[rev-vdW-DF2] clean Ru(0001), band of the antisymmetric C-H stretch of CH3 bonded to N (2 modes per cell) at the reacting site before the step NMe2* + H* → HNMe2 (earlier: HNMe2 dissociates at a bond to H), 1.0 nm² per periodic cell (remark: such values missed their lab check in r2SCAN+rVV10): mean harmonic wavenumber weighted by IR intensity = 2952 cm-1
[RPBE//rev-vdW-DF2] the reaction CH3CHC* → CH2CHC* + H* on Si-terminated C54-TiSi2(111) (remark: not checked against measurements): ΔE_rxn (species adsorbed separately) = 0.49 eV
[optB88-vdW//rev-vdW-DF2] the reaction CH3CHC* → CH2CHC* + H* on Co(0001) (remark: the same calculation in rev-vdW-DF2 missed its lab check): activation barrier relative to the adsorbed reactant = 0.95 eV
[ωB97M-V/SMD//B3LYP-D4] Ga–N bond cleavage in Ga(OH)2(H2O)-NHGa(OH)2(H2O) (GaN cluster model) by acetic acid in aqueous solution, with 3 extra explicit water molecules and 1 M etchant, route where the new group first attaches to the metal (remark: this method missed its lab check; includes the metal's uptake of water; the metal may hold too few waters; forms with a further bridge, which can be much lower, were left out): Gibbs free energy of the reactant complex relative to the separated reactants at 25 °C = -4.6 kJ mol⁻¹, Gibbs energy of activation for TS1 measured from the separated reactants (Ga-O formation and H transfer, 25 °C) = 9.0 kJ mol⁻¹, Gibbs free energy of the intermediate (bond intact, new non-water ligand on the metal) relative to the separated reactants at 25 °C = -14.5 kJ mol⁻¹, Gibbs energy at 25 °C of the second transition state, where the gallium–nitrogen bond breaks, referenced to infinitely separated reactants = 33.5 kJ mol⁻¹, relative Gibbs energy of the post-reaction complex (25 °C, separated reactants as zero) = -29.9 kJ mol⁻¹
[LAK on r2SCAN geometries] amorphous In-Ga-Zn-O (In:Ga:Zn = 1:1:2), Zn atom (bonded to 4 O at 1.89 to 2.44 Å), pristine structure from quench run 5 (remark: such values missed their lab check; a learned potential made the glass): ⁶⁷Zn NQCC (C_Q) = 43.6 MHz
[B2GP-PLYP-D3(BJ)//ωB97X-D3(BJ)] gaseous IrF3, name: iridium trifluoride (remark: the singlet is spin-contaminated, so the true gap is probably about twice this): singlet–triplet splitting ΔEST (singlet minus triplet, no ZPE) = 0.39 eV
[CCSD(T)//ωB97X-D3(BJ)] dissociative electron attachment to gas-phase MoH3 yielding MoH2⁻ + H (remark: not checked against measurements): thermochemical onset at 0 K = 1.34 eV
[optB88-vdW//rev-vdW-DF2] reaction IrCp(CO)* → Ir(CO)* + (Cp)* on Ir(211) (remark: this method puts whole depositions too far uphill): ΔE_rxn (species adsorbed separately) = -0.44 eV
[ωB97M-V//r2SCAN+rVV10 with a CCSD(T) cluster correction] OH-terminated a-SiO2, 4.1 OH/nm², etch step (*O)3Si(OH) + HF(g) → (*O)2SiF(OH) + *OH (HF breaking the Si-O back bond), Si site, starting Si-O bonds (Å): 1.60, 1.63, 1.64, 1.64, cell 1.45 nm² (remark: r2SCAN+rVV10 missed its lab check on barriers; a higher saddle may lie on the way; one patch of a glass that a learned potential made; one site of one small amorphous model; the surface is metastable, as it has a lower form): intrinsic barrier from the adsorbed state = 1.46 eV, ΔETS (relative to the separated reactants) = 0.89 eV, transition-state energy relative to the final state, ETS − EFS = 1.98 eV
[r2SCAN+rVV10] Be-substituted polar orthorhombic Hf0.5Zr0.5O2 with Be on 3.12% of cation sites and 1.56% of the O sites vacant to compensate it, (111)-oriented film at +2% biaxial strain, single Zr16Hf15BeO63 special quasirandom structure: mean Bader net atomic charge on beryllium = 1.75 e, mean Bader net atomic charge on hafnium = 2.73 e, mean Bader net atomic charge on zirconium = 2.69 e, mean Bader net atomic charge on oxygen = -1.36 e
[r2SCAN+rVV10] otherwise clean Si(001) 2×1 surface with one Ge atom in the nearest equivalent outermost-layer site not bonded to the site, reaction SiH2* → SiH* + H* (decomposition of an adsorbed fragment; the group's H moves to a surface Si atom that is two bonds from its site) bridging the two atoms of one dimer (Si and Si), in-plane supercell area 2.36 nm² (remark: not checked against measurements; the path was followed in a higher electronic state): reaction energy (ΔE_rxn) = 0.07 eV
[transition-state theory on ωB97M-V//r2SCAN+rVV10] amorphous HfO2 film surface with an areal OH density of 6.7/nm², reaction Ru(tmm)(CO)3 → Ru(tmm)(CO)2* + CO (Ru(tmm)(CO)3 = tricarbonyl(trimethylenemethane)ruthenium) at a full inhibitor layer of acetic acid (bound by AcOH + OH* → C2H3O2* + H2O; 6.7 per nm²), supercell area 1.19 nm², p_gas = 10 Pa (remark: not checked against measurements; a structure isn't fully relaxed; a surface atom is drawn up, over an unknown barrier; from a constrained structure, not a true saddle; one patch of a glass that a learned potential made; other bonds change too; with estimated vibrations): log10 of the forward rate constant from the adsorbed state (s⁻¹) at 250 °C = -32.6
[ωB97M-V/SMD//B3LYP-D4] splitting of Zn(OH)(H2O)2-OZn(OH)(H2O)2 at the Zn-O linkage by aqueous HCl etchant (cluster model for IGZO, ITO and other In, Ga, Zn or Sn oxides), extra explicit H2O: 3, etchant: 1 mol/L, preassociated, pathway: metal binds incoming ligand first (remark: this method missed its lab check; the metal has fewer neighbors than in many solids, so may react far more easily than its film; the metal may hold too few waters; ωB97M-V's barriers on metals are below measured ones; forms with a further bridge, which can be much lower, were left out): gas-phase electronic energy term in the Gibbs free energy barrier ΔG‡ at 25 °C = 30.5 kJ mol⁻¹, continuum solvation component of the Gibbs free energy barrier at 25 °C = 20.9 kJ mol⁻¹, zero-point component ΔE_ZPE of the Gibbs activation energy at 25 °C = -4.6 kJ mol⁻¹, thermal enthalpy contribution to the Gibbs free energy of activation at 25 °C = -0.6 kJ mol⁻¹, −TΔS contribution to ΔG‡ at 25 °C = -1.6 kJ mol⁻¹
[rev-vdW-DF2//r2SCAN+rVV10] hydroxylated α-Al2O3(0001), with 15.3 bridging OH per nm², reaction O-H* + O-TiCl3* → (O)2TiCl2* + HCl (later ligand exchange; following O-H* + TiCl4 → O-TiCl3* + HCl; the grafted Ti is bonded to one O and two OH of the surface), 1.37 nm² cell (remark: not checked against measurements): net reaction energy to the desorbed, separated products = 1.22 eV, reaction energy, final state = products on the surface before desorption = 0.67 eV, energy of desorption of the gaseous product = 0.55 eV
[HSE06 on r2SCAN geometries] amorphous In-Ga-Zn oxide (In:Ga:Zn = 4:2:3), O atom (bonded to 3 In and 1 Zn at 2.08 to 2.25 Å), defect-free, quenched sample 5 (remark: such values missed their lab check; a learned potential made the glass): nuclear quadrupole coupling constant C_Q of ¹⁷O = 2.16 MHz
[transition-state theory on r2SCAN+rVV10] clean W(110), reaction Hf(MeCp)2Me(OMe) → C14H19HfO* + H* (by C-H scission; Hf(MeCp)2Me(OMe) = methoxo(methyl)bis(methylcyclopentadienyl)hafnium) at a full inhibitor layer of (dimethylamino)trimethylsilane (bound by SiMe3(NMe2) → SiC5H14N* + ½ H2; 2.0 per nm²), supercell area 1.48 nm², p_gas = 10 Pa (remark: not checked against measurements; from a constrained structure, not a true saddle; the inhibitors move aside, over an unknown barrier; the top may be a constrained point on the way into the layer; with estimated vibrations): Arrhenius activation energy referenced to the adsorbed state at 250 °C = 0.63 eV, log₁₀ of the Arrhenius prefactor for the surface reaction starting from the adsorbed state, in s⁻¹, at 250 °C = 10.1, log10 of the forward rate constant from the adsorbed state (s⁻¹) at 250 °C = 4.1, log10 of the reverse rate constant in s⁻¹ at 250 °C = 2.0, log10 of the reaction probability at 250 °C = -10.0
[r2SCAN+rVV10] Si:Hf0.5Zr0.5O2, monoclinic P21/c, with Si on 3.12% of cation sites and uncompensated V_O on 3.12% of O sites, zero stress, one Zr16Hf15SiO62 special quasirandom structure (SQS): effective coordination number of Si = 3.0, average bond length lav of Si = 1.712 angstrom, effective coordination number of Hf = 6.7, average bond length lav of Hf = 2.125 angstrom, effective coordination number of Zr = 6.4, average bond length lav of Zr = 2.135 angstrom
[LDA] AlN (wurtzite), Y content 8.33% of cation sites, (0001)-oriented film at +2% biaxial strain, single Al44Y4N48 special quasirandom structure, monodomain (remark: the same calculation in r2SCAN+rVV10 missed its lab check): piezoelectric strain coefficient d33,f of a clamped thin film, normal to the film plane = 8.65 pm/V
[r2SCAN + SOC] hcp zinc (remark: not checked against measurements): areal ballistic conductance for transport normal to the (0001) plane = 0.837 ×10¹⁵ S/m², areal ballistic conductance for transport normal to the (10-10) plane = 0.709 ×10¹⁵ S/m², areal ballistic conductance for transport normal to the (11-20) plane = 0.758 ×10¹⁵ S/m², areal ballistic conductance for transport normal to the (10-11) plane = 0.767 ×10¹⁵ S/m², direction-averaged specific Sharvin conductance = 0.794 ×10¹⁵ S/m²
[RPBE] zirconium trialuminide [No. 139], migration of a lattice Al atom into a neighboring V_Al site, 4d Al site to a symmetry-equivalent site, d = 2.83 Å, Δr = (-0.5, -0.5, 0) in fractional coordinates, D0_23 (remark: not checked against measurements): saddle-point energy relative to the initial state = 0.57 eV
[optB88-vdW//rev-vdW-DF2] reaction Ru(EtCp)2(g) + SiHCl3(g) → RuSi(s) + 2 cyclo[C(CHCH3)CHCHCHCH](g) + 3 HCl(g) (remark: this method missed its lab check, putting depositions too far uphill): electronic energy of reaction = 3.67 eV, Gibbs free energy of reaction at 200 °C and 1 bar partial pressure of each gas = 1.06 eV, Gibbs free energy of reaction at 300 °C and 1 bar partial pressure of each gas = 0.58 eV, Gibbs free energy of reaction at 400 °C and 1 bar partial pressure of each gas = 0.11 eV
[scalar-relativistic r2SCAN] isolated system of one neutral cesium atom and one neutral platinum atom, spin-polarized (unrestricted), lowest state found: net unpaired electron count at an internuclear distance of 0.4 Å = 3, net unpaired electron count at an internuclear distance of 0.45 Å = 3, net unpaired electron count at an internuclear distance of 0.5 Å = 3, net unpaired electron count at an internuclear distance of 0.6 Å = 3, net unpaired electron count at an internuclear distance of 0.7 Å = 3, net unpaired electron count at an internuclear distance of 0.8 Å = 3
[transition-state theory on optB88-vdW//r2SCAN+rVV10] clean Mo(110), bis(tert-butylimido)bis(dimethylamido)molybdenum adsorbed on a full inhibitor layer of 3-hexyne (bound by hexyne → C6H9* + ½ H2; 3.3 per nm²), less one molecule per cell,, supercell area 1.54 nm², p_gas = 10 Pa (remark: not checked against measurements; with estimated vibrations): log10 of the equilibrium fractional coverage by the intact molecule at 250 °C, ignoring reactions = -5.5
[r2SCAN on HSE06 geometries] c-silicon, oxygen–fluorine defect pair (O_i–F_i), charge 0, spin 1/2, about Cs symmetry, nucleus: Si with 4 Si at 2.33 to 2.36 Å, 5.45 Å from the atom with the most spin (remark: this charge is never the stable one): integrated spin magnetization in the atom's Voronoi volume = 0.009 electrons